Calculated properties

* SrPbH2O2ClBr in No. 156, 1/1 superlattice: MACE-MPA-0 (machine-learned potential) average volume per atom 20.3 A^3/atom
* TiCoGe in Pnma: HSE06 average volume per atom 13.4 A^3/atom
* Mn3Co in No. 59: r2SCAN average volume per atom 10.2 A^3/atom
* TaMnO2F4 in No. 123, 1/1 superlattice: PBEsol average volume per atom 14.7 A^3/atom
* YGaGe2 in No. 123: HSE06 average volume per atom 19.6 A^3/atom
* CsAlAsH in No. 156: TPSS average volume per atom 25.0 A^3/atom
* Ti2PdIrSiGe in P21, 2 + 2 superlattice: PBEsol average volume per atom 14.7 A^3/atom
* Ba2La4FeCo in R3m, 2 + 2 superlattice: r2SCAN+rVV10 average volume per atom 35.5 A^3/atom